Task: estimate the GGA-PBE result for the point defect As_C (next to 3 Si and 1 Ta) in hexagonal TaSiC₂ (No. 186) (1/16 substitution).
Answer: lattice constant a 3.247 Å, lattice constant c 11.29 Å, mean distance from the doped site to its 4 nearest neighbours 2.344 Å and change in volume per atom 3.670 %

Task: estimate the GGA-PBEsol result for a (101̄0) slab of hexagonal VPtSi (No. 194) (7.3 Å thick).
Answer: mean distance to the nearest neighbour 2.363 Å, distance between the film's outermost nuclei 5.931 Å and shortest distance between two atoms 2.313 Å